Crystal & Space group & System & Functional & Computed energy band gap [eV] \\
\hline
Lu1 O4 U1 & I41/amd, tetragonal & - & HSE06 & 2.60 \\
Ag2 Cd1 S6 Se2 Sn3 & R-3m, rhombohedral & - & G0W0 with spin-orbit coupling & 1.25 \\
Pb4ZrTi3O12 (PZT 25/75) & I4mm, tetragonal & start: r²SCAN & GW (G0W0 from r2SCAN) & 3.80 \\
Ba1 O9 Si3 Ti1 & P-6c2, hexagonal & - & r²SCAN & 3.69 \\